rhombohedral La-Ag-Al compound La₃Ag₂Al₇ in R3̄m by HSE => calculated band gap 0.0 eV
tetragonal Ca-Ti-Ga compound CaTi₂Ga₄ in I4/mmm by HSE => calculated band gap 0.0 eV